Ca2LaIr (space group Pnma), (110) surface, 8.9 Å film by HSE12s => density of states within about 0.2 eV of the Fermi level 0.673 states/eV per atom
InGa3N2As2 (space group Pm), Se substituting for As (next to 3 Ga and 1 In), 1 in 8 by HSE06 hybrid DFT => density of states within about 0.4 eV of the Fermi level 0.057 states/eV per atom
K2CdSnS4 (space group I-42m) by DFT (PBEsol) => elastic constant C13 8.65 GPa, elastic constant C33 86.95 GPa, elastic constant C44 9.26 GPa, Poisson's ratio (Hill average) 0.266, longitudinal speed of sound in a polycrystal 3.486 km/s, transverse speed of sound in a polycrystal 1.968 km/s
Ga5AlP2As4 (space group Pmm2), neutral Al-on-Ga antisite (site 4 of 5), 24-atom cell, from the pure elements by PET-OMAD-S+D3(BJ) (machine-learned potential) => formation energy -0.22 eV